Calculated properties

Within r²SCAN, an isolated Sb impurity in rutile RuO2 (remark: it replaces Ru; with a chemical potential of -1.38 eV for the replaced atom) is found to have a solution enthalpy referenced to the pure solute element of -2.53 eV. Within r²SCAN, an isolated Cu impurity in orthorhombic HfCrP [Pnma, orthorhombic] (remark: it replaces P; with a chemical potential of -2.32 eV for the replaced atom) is found to have a solution enthalpy referenced to the pure solute element of 0.58 eV.